Within r2SCAN+rVV10, Mg2ScTaO6 in #146 is found to have a heat of formation of -3.32 eV atom⁻¹.
Within rSCAN, AlB2P2As in #44 is found to have a heat of formation of -0.25 eV atom⁻¹.
Within SevenNet-l3i5 (machine-learned potential), TaCu2Al in #123 is found to have a heat of formation of -0.07 eV atom⁻¹.
Within r²SCAN, KRbMg2Bi2 in #99 is found to have a heat of formation of -0.62 eV atom⁻¹.